Computed values

We ran r²SCAN on PBEsol geometries on manganese atoms randomly occupying ruthenium lattice sites in Ru (#194) (c = 3.1/100 per lattice site, FM starting guess) (remark: this functional tends to overestimate metals' moments) and found that its density of states at the Fermi level is 0.81 states/(eV atom).

We ran RPBE on Tl on Au sites at the Σ9 (221)[1-10] STGB in fcc Au (boundary decorated with one Tl atom per 0.51 nm², elongated along its normal at 0 K with the cross-section held fixed, bicrystal cell of 76 sites, smallest width 5.8 Å, interboundary distance 13 Å) (remark: not checked against measurements; the boundary with Tl rearranged before its highest stress) and found that its segregation-induced change in ideal GB tensile strength relative to the clean GB is -20.2 %.

When the aqueous cleavage of the Ge-Ge bond of Ge(GeH3)2(OH)-GeH3 (a cluster model of germanium) by water (helped by H3PO4) (3 further explicit waters, etchant at 1 mol/L, direct path with no adduct) is calculated with LC-ωPBE-D3(BJ)/SMD//B3LYP-D4 (remark: this method missed its lab check; in ωB97M-V/SMD it lies below a neighboring minimum, so is no barrier from that side), the Gibbs energy ΔG at 25 °C of transition state 2 (3 hydrogen transfers) referenced to infinitely separated reactants is 147.8 kJ mol⁻¹.

We ran harmonic transition-state theory on optB88-vdW//rev-vdW-DF2 on the splitting of surface-bound WF6 into adsorbed WF5 and one fluorine adatom on the silicon-terminated (112) face of tetragonal WSi2 precovered with 4.8 iodine atoms per square nanometer (cell cross-section 1.24 nm^2) (remark: the same calculation in rev-vdW-DF2 missed its lab check on clean surfaces' barriers; the surface itself rearranges; the layer rearranges into a higher form than its reference, and a lower one may exist; the barrier may be far too high, as the top wasn't joined to the reactant; no saddle, as the path falls straight to the products; may be too fast, as any rise to the separated fragments isn't counted) and found that its log10 kf(200 °C) in s⁻¹ is 4.1, its log10 kf(300 °C) in s⁻¹ is 5.4, its log10 kf(400 °C) in s⁻¹ is 6.4 and its log10(reaction probability per collision from the gas) at 300 °C, site blocking by the layer ignored is -7.4.